Calculated properties

gaseous B(NMe3), name: (trimethylamine)boron
functional: binary-encounter-Bethe (BEB) theory on G0W0 levels//ωB97X-D3(BJ)
remark: not checked against measurements
E(σ<sub>max</sub>) for electron-impact ionization: 67 eV

NiSi (space group Pnma), dissolved Hf, rich limits set by the pure elements or spontaneous vacancies, ignoring other compounds
functional: r2SCAN
remark: this method missed its lab check; this route is in doubt
Q (V_Ni mechanism, equilibrium, Ni-rich, from the most stable site): 5.99 eV
equilibrium activation energy Q for diffusion via Ni vacancies in the Si-rich limit, measured from its lowest-energy site: 3.15 eV